Simulation summary

| formula | symmetry | case | method | chlorine–carbon distance for the 3 closest carbon neighbors [Å] | k_stretch(Cl–C) for the 3 nearest C atoms [eV/Å²] | 4th shortest Cl–C interatomic distance [Å] | bond-stretching force constant k between Cl and its 4th closest C atom [eV/Å²] |
|---|---|---|---|---|---|---|---|
| carbon (C) | Fd-3m | Cl_{C}, charge +1 | r²SCAN | 1.74 | 6.8 | 2.04 | 9.0 |